Relaxed structures from a DFT study of C on Si's site near the interface of SiO2 on the polar faces of 4H-SiC (model 3)

They can include metastable forms and reference structures, such as a clean host or a free molecule. Learned potentials proposed many of the starting structures, and made any amorphous part.

A periodic cell (C183H16O124Si237, charge +1, net moment 1 μB), relaxed in HSE06:
560
Lattice="10.6704 11.089 0 -11.524 11.089 0 -0.2774 0.1456 26.3739" pbc="T T T"
C 4.073 4.456 0.631
C -7.847 7.548 0.597
C 3.271 7.467 0.594
C 3.693 15.607 0.604
C 5.508 9.637 0.695
C -5.643 9.684 0.693
C -0.394 11.139 0.747
C -3.502 11.889 0.667
C 7.623 11.871 0.695
C -6.517 12.624 0.739
C 4.606 12.618 0.703
C 1.528 13.272 0.743
C -1.398 14.106 0.733
C -4.406 14.854 0.697
C 6.716 14.857 0.678
C 0.724 16.318 0.748
C -0.954 2.995 0.758
C 1.162 5.178 0.757
C -1.805 5.962 0.802
C -4.795 6.728 0.762
C 6.298 6.7 0.778
C 0.33 8.158 0.795
C -2.603 8.98 0.821
C 8.529 8.995 0.824
C 2.408 10.408 0.827
C -2.233 17.061 0.793
C -0.105 19.269 0.813
C -11.362 11.173 0.917
C -9.588 12.994 0.894
C -8.821 10.548 0.966
Si 3.285 13.851 1.233
Si -2.256 4.247 1.341
Si 2.863 5.736 1.288
Si 5.004 7.935 1.319
Si -6.1 7.964 1.304
Si -6.954 10.92 1.348
Si 4.183 10.885 1.284
Si 9.352 12.346 1.335
Si -1.756 12.356 1.279
Si -4.789 13.122 1.329
Si 6.313 13.12 1.32
Si -7.8 13.832 1.336
Si 0.299 14.59 1.34
Si -2.681 15.334 1.329
Si -5.689 16.06 1.328
Si 5.419 16.083 1.304
Si 2.43 16.856 1.27
Si 0.686 3.515 1.419
Si -0.114 6.448 1.382
Si -3.077 7.208 1.359
Si 2.027 8.655 1.373
Si -0.878 9.443 1.411
Si -3.943 10.196 1.366
Si 7.174 10.178 1.381
Si -0.538 17.544 1.378
Si -3.499 18.294 1.356
Si 1.565 19.783 1.416
Si -1.289 20.53 1.464
C -9.941 11.611 1.612
Si 1.196 11.633 1.619
C -2.245 4.235 3.225
C 2.879 5.73 3.19
C -3.085 7.215 3.237
C -6.092 7.947 3.198
C 5.003 7.939 3.209
C -3.936 10.166 3.238
C 7.162 10.158 3.247
C -6.927 10.892 3.227
C 4.164 10.888 3.197
C -9.917 11.629 3.166
C -1.797 12.365 3.199
C 9.29 12.364 3.223
C -4.799 13.111 3.21
C 6.298 13.113 3.204
C -7.801 13.855 3.206
C 3.292 13.854 3.16
C 0.318 14.589 3.229
C -2.674 15.327 3.219
C -5.675 16.066 3.209
C 5.43 16.072 3.192
C 2.454 16.827 3.177
C -3.512 18.304 3.237
C 0.75 3.493 3.256
C -0.099 6.454 3.257
C 2.037 8.665 3.259
C -0.922 9.424 3.285
C -0.529 17.547 3.256
C 1.608 19.754 3.277
C -1.357 20.507 3.312
C 1.185 11.632 3.409
Si -3.529 5.478 3.844
Si 4.58 6.217 3.846
Si -8.212 12.124 3.849
Si -3.083 13.598 3.842
Si -6.079 14.344 3.845
Si 5.004 14.348 3.819
Si 2.029 15.093 3.826
Si -3.951 16.563 3.844
Si 4.154 17.308 3.831
Si 0.321 1.762 3.87
Si 2.463 4.012 3.856
Si -0.547 4.743 3.879
Si 1.608 6.949 3.88
Si -1.376 7.699 3.884
Si -4.378 8.436 3.85
Si 6.717 8.429 3.857
Si -7.356 9.167 3.872
Si 3.738 9.171 3.866
Si 0.766 9.887 3.946
Si 8.868 10.646 3.889
Si -2.22 10.653 3.872
Si -5.221 11.389 3.862
Si 5.868 11.387 3.85
Si 2.914 12.14 3.884
Si -0.117 12.883 3.906
Si 8.002 13.6 3.852
Si -0.962 15.823 3.864
Si 1.177 18.03 3.879
Si -1.804 18.776 3.894
Si 0.342 20.997 3.905
C 2.46 4.004 5.74
C -3.522 5.475 5.734
C 4.583 6.216 5.735
C -4.378 8.429 5.74
C 6.718 8.426 5.745
C -5.226 11.384 5.745
C 5.871 11.383 5.739
C -8.221 12.127 5.738
C -3.088 13.6 5.735
C 8.009 13.601 5.739
C -6.084 14.342 5.729
C 5.014 14.346 5.715
C 2.034 15.092 5.727
C -3.949 16.563 5.735
C 4.158 17.307 5.724
C 0.333 1.771 5.752
C -0.526 4.736 5.758
C 1.609 6.952 5.765
C -1.378 7.694 5.769
C -7.359 9.171 5.755
C 3.737 9.174 5.756
C -10.334 9.92 5.784
C 0.76 9.901 5.816
C -2.231 10.647 5.761
C 8.862 10.645 5.767
C 2.901 12.136 5.767
C -0.107 12.877 5.782
C -0.954 15.828 5.753
C 1.181 18.041 5.763
C -1.806 18.782 5.775
Si 5.436 16.073 6.348
Si 0.758 3.505 6.378
Si -2.238 4.242 6.361
Si 2.886 5.725 6.384
Si -0.096 6.466 6.393
Si -3.091 7.201 6.367
Si -6.083 7.935 6.371
Si 5.011 7.937 6.376
Si 2.039 8.672 6.413
Si -0.954 9.416 6.412
Si -3.941 10.148 6.372
Si 7.151 10.147 6.374
Si -6.934 10.894 6.372
Si 4.169 10.895 6.383
Si -9.916 11.639 6.405
Si 1.184 11.643 6.403
Si -1.81 12.372 6.383
Si 9.289 12.37 6.374
Si -4.798 13.109 6.356
Si 6.293 13.11 6.35
Si -7.789 13.855 6.362
Si 3.313 13.864 6.366
Si 0.331 14.603 6.383
Si -2.661 15.331 6.358
Si -5.66 16.072 6.356
Si 2.459 16.811 6.374
Si -0.524 17.552 6.392
Si -3.519 18.288 6.372
Si 1.61 19.764 6.398
Si -1.378 20.507 6.403
C -2.226 4.248 8.235
C -3.083 7.203 8.246
C 9.294 12.369 8.246
C -4.802 13.107 8.231
C 6.293 13.107 8.227
C -7.793 13.856 8.239
C 3.306 13.861 8.245
C -2.652 15.336 8.235
C -5.662 16.073 8.235
C 5.435 16.074 8.229
C -3.511 18.291 8.249
C 0.76 3.508 8.263
C 2.882 5.723 8.265
C -0.09 6.474 8.276
C -6.088 7.933 8.253
C 5.009 7.933 8.259
C 2.035 8.675 8.297
C -0.952 9.419 8.299
C -3.94 10.139 8.253
C 7.156 10.139 8.255
C -6.939 10.894 8.251
C 4.162 10.891 8.261
C -9.92 11.642 8.291
C 1.179 11.643 8.294
C -1.806 12.368 8.254
C 0.336 14.602 8.269
C 2.456 16.813 8.259
C -0.517 17.563 8.276
C 1.605 19.766 8.285
C -1.375 20.509 8.291
Si -3.942 3.753 8.83
Si -4.366 14.841 8.833
Si 2.04 2.28 8.915
Si -0.951 3.001 8.87
Si 4.152 4.485 8.883
Si 1.18 5.236 8.909
Si -1.798 5.98 8.878
Si -4.789 6.712 8.862
Si 6.308 6.712 8.867
Si 3.306 7.438 8.924
Si 0.33 8.196 8.946
Si -2.653 8.914 8.918
Si -5.654 9.658 8.875
Si 5.444 9.657 8.884
Si -8.64 10.401 8.91
Si 2.458 10.402 8.917
Si -0.533 11.146 8.929
Si 10.563 11.145 8.926
Si -3.513 11.87 8.859
Si 7.583 11.871 8.855
Si -6.521 12.624 8.866
Si 4.576 12.625 8.868
Si 1.615 13.371 8.917
Si -1.376 14.091 8.871
Si 3.725 15.578 8.883
Si 0.754 16.327 8.91
Si -2.224 17.067 8.879
Si 2.878 18.528 8.914
Si -0.097 19.284 8.941
Si -3.079 20.004 8.915
C -0.948 2.991 10.744
C -3.935 3.754 10.689
C -4.779 6.715 10.735
C -3.52 11.857 10.726
C 7.578 11.858 10.723
C -6.531 12.623 10.745
C 4.567 12.624 10.748
C -1.375 14.081 10.746
C -4.361 14.844 10.691
C -5.206 17.804 10.739
C -0.115 0.065 10.831
C 4.144 4.487 10.772
C 1.175 5.241 10.804
C -1.778 5.984 10.757
C 3.298 7.433 10.829
C -2.641 8.904 10.826
C 5.443 9.65 10.765
C -5.656 9.651 10.757
C -8.643 10.406 10.8
C 2.456 10.407 10.808
C -0.54 11.155 10.835
C -9.479 13.378 10.818
C 1.619 13.379 10.821
C 3.717 15.578 10.772
C 0.749 16.331 10.805
C -2.205 17.072 10.759
C 2.87 18.523 10.82
C -3.067 19.993 10.825
C 0.337 8.211 10.861
C -0.09 19.3 10.857
Si -2.216 4.247 11.299
Si -5.224 4.986 11.293
Si -4.802 13.11 11.271
Si 6.295 13.11 11.271
Si -2.642 15.336 11.302
Si -5.65 16.074 11.296
Si 0.738 3.516 11.404
Si -3.074 7.158 11.428
Si -6.075 7.92 11.377
Si 5.023 7.918 11.386
Si -3.943 10.138 11.376
Si 7.155 10.139 11.379
Si -6.927 10.891 11.38
Si 4.173 10.893 11.388
Si -9.918 11.649 11.429
Si 1.18 11.651 11.434
Si -1.857 12.383 11.421
Si 9.239 12.382 11.419
Si 0.312 14.607 11.405
Si -3.5 18.247 11.429
Si 2.871 5.702 11.47
Si -0.086 6.479 11.458
Si -9.048 8.698 11.484
Si 2.05 8.699 11.491
Si -0.948 9.439 11.511
Si -7.763 13.868 11.462
Si 3.334 13.869 11.463
Si 2.444 16.793 11.467
Si -0.513 17.568 11.457
Si -1.374 20.528 11.508
C -2.187 4.26 13.118
C -5.24 4.992 13.104
C -4.808 13.089 13.077
C 6.29 13.089 13.078
C -2.614 15.348 13.122
C -5.669 16.08 13.107
C -6.068 7.885 13.247
C -3.957 10.112 13.246
C 0.709 3.525 13.28
C -3.069 7.109 13.349
C 5.029 7.884 13.256
C 7.143 10.113 13.251
C -6.908 10.886 13.26
C 4.195 10.889 13.271
C -9.917 11.685 13.309
C 1.181 11.686 13.315
C -1.914 12.397 13.343
C 9.183 12.396 13.342
C 0.282 14.615 13.283
C 2.864 5.681 13.427
C -0.06 6.494 13.374
C -9.014 8.729 13.417
C 2.083 8.729 13.424
C -7.728 13.876 13.437
C 3.371 13.877 13.44
C 2.438 16.771 13.422
C -0.487 17.583 13.374
C -3.495 18.198 13.351
C -0.942 9.467 13.468
C -1.367 20.555 13.464
Si 0.239 1.802 13.828
Si -2.815 2.661 13.841
Si -4.356 8.355 13.825
Si 6.743 8.354 13.83
Si -5.201 11.424 13.754
Si 5.904 11.428 13.767
Si -0.188 12.893 13.832
Si -3.243 13.749 13.842
Si 4.207 17.233 13.845
Si -0.583 4.768 13.878
Si -3.56 5.269 13.861
Si 4.633 6.141 13.854
Si -7.239 9.165 13.949
Si -8.163 12.118 13.904
Si 2.936 12.119 13.911
Si -5.875 14.394 13.871
Si 5.224 14.396 13.87
Si -1.011 15.857 13.883
Si -3.988 16.357 13.863
Si 2.389 3.918 14.029
Si 1.651 7.003 14.03
Si -1.383 7.689 14.002
Si 3.86 9.167 13.956
Si -2.321 10.668 13.985
Si 8.78 10.665 13.985
Si 1.963 15.009 14.027
Si 1.225 18.093 14.025
Si -1.809 18.779 14.002
Si -10.288 10.001 14.056
Si 0.808 10.002 14.06
C -3.933 3.736 15.082
C -4.363 14.823 15.083
O 0.09 1.875 15.439
O -4.385 8.252 15.448
O -5.084 11.641 15.367
O 6.046 11.659 15.38
O -0.338 12.971 15.442
O -0.889 4.842 15.508
O -6.243 5.941 15.454
O 4.856 5.932 15.464
H -1.404 7.659 15.483
O 6.713 8.251 15.453
O -8.103 11.939 15.525
O 2.997 11.934 15.533
O -1.316 15.933 15.515
H -1.828 18.751 15.483
O -6.862 9.139 15.578
O 4.238 9.145 15.584
O -2.645 10.687 15.617
O 8.468 10.675 15.619
O 2.048 3.641 15.658
O 1.772 7.204 15.667
O -10.081 10.254 15.699
O 1.013 10.256 15.704
O 1.625 14.733 15.657
O 1.347 18.297 15.661
H -3.931 3.731 16.166
H -4.359 14.815 16.168
Si -3.997 11.103 16.431
Si 7.126 11.098 16.444
Si 1.011 2.656 16.503
Si -5.54 8.738 16.472
Si 5.56 8.741 16.476
Si 0.589 13.749 16.504
Si -9.126 11.267 16.58
Si 1.967 11.267 16.586
Si 4.286 17.132 17.049
Si -0.582 4.894 17.092
Si 4.715 6.044 17.059
Si -1.002 15.985 17.1
Si 1.865 6.765 17.222
Si 1.443 17.86 17.215
O -4.795 9.945 17.257
O 6.308 9.947 17.259
O -9.821 12.545 17.319
O 1.277 12.55 17.32
O -3.645 12.299 17.437
O 0.003 3.439 17.495
O 0.592 5.879 17.493
O 3.181 5.885 17.479
O -5.871 7.523 17.484
O 5.223 7.528 17.486
O 7.517 12.261 17.476
O -0.411 14.533 17.502
O 0.167 16.979 17.49
O 2.754 16.974 17.471
O -8.372 10.545 17.799
O 2.705 10.547 17.816
O -6.014 15.948 17.793
O 5.075 15.932 17.763
O -1.768 5.504 18.02
O -2.177 16.576 18.05
O 1.827 7.854 18.418
O 1.413 18.95 18.409
Si -3.929 12.746 18.938
Si 7.195 12.747 18.959
O 6.607 14.249 18.976
O -4.471 14.266 19.011
Si -5.778 15.199 19.201
Si 5.298 15.175 19.169
Si -1.471 6.279 19.439
O -0.584 7.652 19.433
Si -8.496 10.538 19.411
Si 2.569 10.546 19.428
O -0.994 18.748 19.423
Si -1.894 17.384 19.453
O -7.037 14.283 19.646
O 4.042 14.253 19.606
Si 0.916 8.219 19.719
O -5.015 11.779 19.668
O 6.134 11.761 19.696
O -2.528 12.623 19.739
Si 0.503 19.32 19.709
O -9.918 9.839 19.83
O 1.156 9.829 19.843
O 8.578 12.72 19.807
O -7.246 9.619 19.905
O 3.824 9.641 19.927
O -2.919 6.684 20.011
O -8.434 12.033 20.05
O -3.349 17.836 19.964
O 2.622 12.04 20.072
O -5.112 5.208 20.296
O -5.503 16.325 20.325
O -0.683 5.183 20.353
O -1.153 16.32 20.437
O -5.218 7.853 20.541
O 5.868 7.892 20.483
Si -4.325 6.529 20.778
Si -7.664 13.274 20.756
Si 3.421 13.28 20.751
Si -4.74 17.681 20.752
Si -6.309 8.942 21.035
Si 4.773 8.948 21.032
O 1.374 7.617 21.168
O 0.947 18.73 21.164
Si -5.24 11.7 21.279
Si 5.86 11.694 21.3
Si -2.44 12.698 21.342
Si 8.619 12.821 21.41
O -5.497 10.169 21.734
O -6.49 12.638 21.674
O 4.606 12.641 21.655
O 2.513 14.172 21.744
O -1.72 3.239 21.846
Si -0.747 4.525 21.821
O 5.58 10.166 21.755
O -8.606 14.129 21.751
O -1.973 14.161 21.762
Si -1.166 15.541 21.847
O -3.91 12.332 21.948
O 3.824 8.122 22.038
O -1.427 11.615 21.971
O 7.182 12.327 21.998
O 2.797 5.685 22.106
O -7.284 8.174 22.059
O 9.718 11.833 22.067
O 2.393 16.825 22.111
Si 2.483 7.267 22.292
O -4.386 17.537 22.328
Si 2.049 18.398 22.299
O 0.684 4.135 22.432
O -3.996 6.296 22.353
O 0.294 15.284 22.459
Si 2.285 4.24 22.614
Si 1.895 15.374 22.621
O -1.421 5.625 22.78
O -1.978 16.438 22.894
O -2.287 9.518 23.283
O 8.748 9.712 23.301
Si -2.852 5.937 23.422
Si -1.599 10.978 23.434
Si -3.31 17.108 23.439
Si 9.493 11.132 23.492
O 2.052 7.57 23.865
O 1.582 18.731 23.858
O -0.137 11.039 24.118
O 2.664 4.147 24.209
O -11.243 11.075 24.21
O 2.32 15.298 24.201
O -2.755 18.403 24.222
O -3.229 4.757 24.438
O -2.601 7.199 24.377
Si -3.063 8.714 24.449
O -2.551 11.804 24.433
Si -3.401 19.839 24.441
O -4.67 8.749 24.536
O 8.607 12 24.521
O 6.529 8.568 24.605
O 4.895 15.344 24.611
O -3.984 16.197 24.566
O 4.025 9.032 24.698
O -7.175 9.178 24.698
O 6.015 11.031 24.684
O -5.236 11.23 24.711
O 6.562 13.458 24.709
O -4.207 13.613 24.668
O -6.315 15.049 24.674
O 4.08 6.322 24.79
O 3.629 17.55 24.787
Si 3.879 4.743 25.125
Si 3.198 7.675 25.056
Si -7.948 7.786 25.055
Si 3.501 15.961 25.111
Si 5.428 9.618 25.224
Si -5.762 9.767 25.205
Si -3.94 12.119 25.183
Si 7.149 12.07 25.222
Si -4.797 14.985 25.221
Si 6.339 14.955 25.193
Si 0.391 11.484 25.565
Si -10.748 11.442 25.678
O 0.934 13.054 25.72
O -2.527 9.369 25.816
O 8.619 9.43 25.821
O 1.741 10.552 25.794
O 1.393 1.925 25.93
O -9.351 10.629 25.929
H -1.189 3.168 26.036
H 0.818 5.311 26.035
H -5.05 6.88 26.041
H 4.34 12.745 25.98
H -6.813 12.758 26.016
H -1.644 14.275 26.01
H 0.39 16.458 26.024
H -2.058 6.127 26.087
H 6.043 6.838 26.059
H 0.049 8.317 26.073
H -2.477 17.225 26.077
H -0.388 19.435 26.091
